* Rh$_2$RuZr$_3$ [P4/mmm]: DFT-r2SCAN R at λ = 450 nm 41 %, R at λ = 550 nm 41 %, R at λ = 633 nm 50 %, R at λ = 650 nm 51 %
* Al$_4$La$_2$Pt$_3$Rh [P$\bar{4}$m2]: DFT-r2SCAN R at λ = 450 nm 49 %, R at λ = 550 nm 53 %, R at λ = 633 nm 56 %, R at λ = 650 nm 57 %
* η-CNb$_4$Ni$_2$: DFT-r2SCAN R at λ = 450 nm 52 %, R at λ = 550 nm 54 %, R at λ = 633 nm 55 %, R at λ = 650 nm 56 %
* AgAu$_5$Zn$_6$ [Immm]: DFT-r2SCAN R at λ = 450 nm 65 %, R at λ = 550 nm 66 %, R at λ = 633 nm 73 %, R at λ = 650 nm 75 %